formula & symmetry & case & method & remark & result \\
\hline
amorphous ternary oxide containing indium and gallium in a mole ratio of 2 to 1 & - & O atom (neighbours In at 2.08 Å (which has 5 O), In at 2.15 Å (5 O), In at 2.15 Å (5 O), In at 2.42 Å (6 O)), non-defective cell, melt-quench realization 1 & LAK ΔSCF on r2SCAN geometries & not checked against measurements; a learned potential made the glass & core-level O 1s binding-energy shift (relative to its element's mean in the defect-free film) -0.24 eV \\
diamond cubic silicon & Fd$\bar{3}$m & Cl$_{\mathrm{i}}$–V$_{\mathrm{Si}}$ complex, net magnetization 1 μB (q = +2), 0 μB (q = +1) & DD-r2SCAN & may be a broken-symmetry spin state & transition level above valence band (+2/+1) 0.09 eV; transition level below conduction band (+2/+1) 1.06 eV \\
bare GaAs (110) substrate & - & surface Ga atom (bonded to 3 As, and to O of the adsorbate; 0.5 Å below the adsorbate-free surface's top heavy atom; one of 2 alike) beside intact adsorbed MoO2Cl2, adsorbed at a surface density of 0.74 × 10¹⁴ per cm² & PBEsol ΔSCF on r2SCAN+rVV10 geometries & its lab check passed, but had no case like this; its calibration, in a metal, may not carry over & core-level Ga 2p3/2 binding energy (from the vacuum level of the adsorbate-free surface, calibrated to one measured line) 1121.75 eV \\
Hacac adsorbed on Si-terminated MnP-type RhSi(011) (axes b < a < c) & - & Hacac: acetylacetone (enol) & optB88-vdW//rev-vdW-DF2 & the same calculation in rev-vdW-DF2 missed its lab check & adsorption energy (negative if bound) -1.57 eV; formation energy (against CH4(g), H2O(g) and H2(g)) 3.66 eV \\
breaking of the Y-O bond in a cluster model of Y$_2$O$_3$, Y(OH)$_2$(H$_2$O)-OY(OH)$_2$(H$_2$O), on reaction with HCl in the aqueous phase & - & pathway with the new ligand coordinating to the metal first, 3 additional explicit waters, preformed etchant complex at 1 mol/L & r2SCAN-D4/SMD//B3LYP-D4 & this method missed its lab check; the change with temperature is unreliable; the metal has fewer neighbors than in many solids, so may react far more easily than its film; the metal may hold too few waters; ωB97M-V's barriers on metals are below measured ones; forms with a further bridge, which can be much lower, were left out & log10 of the Eyring rate per bond in s⁻¹ (80 °C, 1 mol/L of preassociated etchant) 5.5 \\
reaction Cu(hfac)(cod)* → Cu(cod)* + hfac* on Cu(111) & - & cod: 1,5-cyclooctadiene, hfac: hexafluoroacetylacetonate & rev-vdW-DF2 & this method puts whole depositions too far uphill & reaction energy (each species adsorbed separately) -0.11 eV \\
added Sn atom in a-WN & - & relaxation started from the biggest holes in the network, averaged over sites & RPBE on r2SCAN geometries & not checked against measurements; a learned potential made the glass; the glass settled further at some sites & solution energy (against bulk Sn) 2.12 eV \\
bixbyite indium oxide & - & F$_{\mathrm{i}}$–N$_{\mathrm{O}}$ complex, charge -1, spin 1/2, about C1 symmetry, nucleus: In with 1 N at 2.13 Å and 5 O at 2.18 to 2.23 Å, 2.13 Å from the atom with the most spin & r2SCAN on HSE06 geometries & a lower, rearranged state exists & quadrupole coupling eQVzz/h of ¹¹⁵In -198 MHz; net spin on the atom (in its Voronoi cell) -0.008 electrons \\
reaction InH$_2$(OH$_2$)⁺(g) → InH$_2$⁺(g) + H$_2$O(g) & - & - & ωB97M-V//ωB97X-D3(BJ) & not checked against measurements & dissociation energy at 0 K 1.26 eV \\
amorphous In-Ga-Zn-O (In:Ga:Zn = 1:2:1) & - & Ga atom (bonded to 4 O; 2.78 Å from the defect) at interstitial H (charge +1; as a hydroxyl; nearest metals Ga at 2.4 Å, Zn at 2.7 Å, In at 2.7 Å, Ga at 2.8 Å and In at 3.0 Å) & LAK on r2SCAN geometries & such values missed their lab check; a learned potential made the glass & quadrupole coupling C_Q of ⁷¹Ga 14.3 MHz \\
S-loss channel forming IrS⁻ in DEA to gaseous IrS$_2$ & - & - & PBE0-D3(BJ)//ωB97X-D3(BJ) & not checked against measurements & thermochemical threshold energy at 0 K 2.16 eV \\
monoclinic hafnium oxide & P2$_1$/c & point defect La$_{\mathrm{Hf}}$, charge +1, spin 1, about C1 symmetry, nucleus: Hf with 7 O at 2.02 to 2.29 Å, 3.92 Å from the atom with the most spin & DFT-HSE06 & a lower, rearranged state exists; the isotropic part lacks core polarization & isotropic ¹⁷⁷Hf hyperfine coupling a 2.60 MHz; axial ¹⁷⁷Hf hyperfine coupling b (A∥ = a + 2b) 1.73 MHz \\